With r2SCAN, for the best-conducting or the mean polarisation, we obtain for YCdSi (P-6m2, no. 187) (wavelength: 633, thickness: 10) a lowest plasmon energy for the most conductive or the average polarisation of 13.51 eV and an interband onset energy (interband ε₂ = 1, best-conducting or average polarisation) of 0.76 eV.
With r2SCAN, we obtain for Sr3O(O2)2 (C2/m, no. 12) an ε∞ of 3.24, a lowest zone-center optical phonon frequency of -13 cm-1 and a max. Gamma-point phonon frequency (incl. LO/TO splitting) of 958 cm-1.
With r2SCAN, we obtain for Cs2YF5 (P4/mmm, no. 123) a calculated energy band gap of 7.11 eV.
Calculations on BaRh2Si2 (I4/mmm, no. 139) with phonons alone in PBEsol, at 300 K yield an electron MFP at 300 K of 15.2 nm.
With r2SCAN, of the electrons alone, at long wavelengths, we obtain for Y2Be3Si6O18 (P6/mcc, no. 192) an index of refraction (n) of 1.583 and a birefringence δ of 0.033.
Calculations on Ba2Ni3 (P-3m1, no. 164) with r2SCAN yield a density ρ of 5.38 g/cm3, an energy of cohesion of 3.62 eV per atom and a D(EF) of 0.74 per eV per atom.
Calculations on DyPtGe (Pnma, no. 62) with PBEsol, harmonic yield a PBEsol ⟨F⟩ of Ge of 141 N/m.
With r2SCAN, for the best-conducting or the mean polarisation, we obtain for Ca5Au3 (I4/mcm, no. 140) (remark: above a zero of ε1 at 3.67 eV that is too damped to count) a lowest plasmon energy for the most conductive or the average polarisation of 10.71 eV.
With optB86b-vdW, we obtain for Rb2InBrCl2 (P4/nmm, no. 129) an enthalpy of formation of -1.65 eV per atom.
Calculations on NbN2 (P-6m2, no. 187) with r2SCAN yield a density ρ of 6.33 g/cm3, a formation energy ΔEcp relative to the most competing phases of 404 meV/atom, an energy of cohesion of 5.89 eV per atom and a D(EF) of 0.15 per eV per atom.
Calculations on Li3BiBr6 (P31m) with r2SCAN yield a net magnetic moment μ of 0.00 Bohr magnetons per atom.
Calculations on LiAuF4 (P42/m) with r2SCAN+rVV10 yield a density ρ of 5.68 g/cm3, a formation energy ΔEcp relative to the most competing phases of 57 meV/atom and an energy of cohesion of 3.37 eV per atom.
Calculations on ilmenite NiTiO3 with derived from harmonic phonons (r2SCAN+U, with PBEsol+U's Born charges) yield a volumetric specific heat at 298 K from r2SCAN+U harmonic phonons of 3.07 MJ/(m³·K).
With r2SCAN+rVV10 with independent particles and HSE06's gap, where absorption reaches 1 per μm, we obtain for K2HgSe2 (I4/mmm) (remark: by direct transitions alone, 0.61 eV above the indirect gap) a photon energy at α = 1 × 10⁴ cm⁻¹ of 3.10 eV.
With r2SCAN, we obtain for BaPbBr3Cl (Pmc21, no. 26) a density ρ of 5.43 g/cm3 and an energy of cohesion of 3.59 eV per atom.
With r2SCAN, we obtain for Be2BrF3 (Ima2) a Fröhlich αe of 1.85, a large electron polaron binding energy of 160.3 meV, a Fröhlich coupling constant for holes of 6.40, a mean longitudinal optical phonon energy ħω_LO of 84 meV, an optical dielectric constant entering the Fröhlich polaron model of 2.03 and an ε_static (polaron model input) of 3.4.
With r2SCAN+rVV10, we obtain for Li4ScH3O2 (R-3m, no. 166) a net magnetic moment μ of 0.00 Bohr magnetons per atom.
With r2SCAN, we obtain for Na2PtH6 (Fm-3m) a density ρ of 4.28 g/cm3, a formation energy ΔEcp relative to the most competing phases of -87 meV/atom and an energy of cohesion of 2.86 eV per atom.
With r2SCAN, we obtain for CdSnF6 (R-3, no. 148) a highest Γ-point phonon frequency without LO–TO splitting of 603 cm-1, a Raman shift of the strongest line from 120 to 400 cm⁻¹ of 193 cm-1, a Raman scattering efficiency of the strongest peak in the 120–400 cm⁻¹ range of 23.8 10⁻⁹ per cm and steradian, a total Raman scattering efficiency in the 120–400 cm⁻¹ range (excluding LO modes) of 44.0 10⁻⁹ per cm and steradian and an area of the most intense Raman band in the 120–400 cm⁻¹ range as a percentage of the full-spectrum area of 24 %.
With r2SCAN+D4, we obtain for MoO3·H2O (P21, no. 4) an enthalpy of formation of -1.65 eV per atom. When H2MoO4 (P-1) is measured, the formation enthalpy is -1.5487 eV/atom (white form).
Calculations on HoAlGeO (P4/nmm, no. 129) with HSE06 (remark: 4f levels left out) yield a calculated energy band gap of 0.39 eV.
With r2SCAN+rVV10, we obtain for BiSnSe (P-3m1) a net magnetic moment μ of 0.00 Bohr magnetons per atom.
Calculations on Mg3In2N4 (C2) with r2SCAN yield an enthalpy of formation of -0.39 eV per atom.
With r2SCAN with spin-orbit coupling, we obtain for Bi2HgTe4 (R-3m, no. 166) a signed inversion gap at the r2SCAN level (positive if normal, negative if inverted) of -0.11 eV.
Calculations on ZnMoO4 (I41md, no. 109) with r2SCAN yield an enthalpy of formation of -1.88 eV per atom. Experiment gives ZnMoO4 (P-1) a formation enthalpy of -1139.7 kJ/mol.
Calculations on BiAl(BO3)2 (R-3, no. 148) with r2SCAN (remark: without LO-TO splitting) yield a highest Γ-point phonon frequency of 1264 cm-1.
Calculations on LiSbSi2O6 (C2/c, no. 15) with DD-r2SCANH with spin-orbit coupling yield a calculated energy band gap of 6.22 eV.
Calculations on YAu2Cd (Fm-3m, no. 225) with linear response in PBEsol yield an electron-phonon interaction constant λ of 0.83.
Calculations on MgIrPtAl (F-43m, no. 216) with PBEsol yield an enthalpy of formation of -0.78 eV per atom.
With r2SCAN, we obtain for LiF (R3m, no. 160) an ε∞ of 1.83, a lowest zone-center optical phonon frequency of 83 cm-1, a max. Gamma-point phonon frequency (incl. LO/TO splitting) of 688 cm-1 and a mean wavenumber of the polar vibrational modes of 450 cm-1. Experimentally, LiF (Fm-3m) has an electronic permittivity of 1.9 (table mostly at 300 K).
Calculations on PdTe3Se2 (P-3m1) with r2SCAN+rVV10 yield a planar-surface αs of 22 %, a plasmonic quality factor −ε1/ε2 at 633 nm of 1.27, an optical reflectance for 633 nm light of 81 %, a light transmittance τv of a layer of thickness 10 nm under daylight illumination of 20 %, a reflectivity difference ΔR between polarisations at λ = 633 nm of 1 points and an average interband ε2 from 800 to 2500 nm of 88.0.
Calculations on RbMgPSe4 (I222, no. 23) with r2SCAN+rVV10 yield an enthalpy of formation of -0.87 eV per atom.